Computed values

Task: estimate the PET-OMat-S (machine-learned potential) result for Sc₄PAsBi₂ [P2/m, #10].
Answer: bulk modulus 71 GPa